LAK with a full core hole on r2SCAN geometries gives an O atom (neighbours Ga at 1.88 Å (which has 4 O), Ga at 2.01 Å (5 O), Zn at 2.08 Å (5 O), In at 2.19 Å (6 O)) in amorphous InGaZnO4 (quenched sample no. 6, free of defects, convolved with a 1 eV broadening function, energies calibrated on the observed peak of ZnO) (remark: not checked against measurements; a learned potential made the glass) an oxygen K-edge photoabsorption cross section at peak 1 of 3 of 1.05 Mb, an O K-edge XANES peak height (absolute cross section, 2nd of 3 peaks) of 0.66 Mb and a peak absorption cross section σ_peak at the oxygen K edge (3rd peak out of 3) of 0.57 Mb.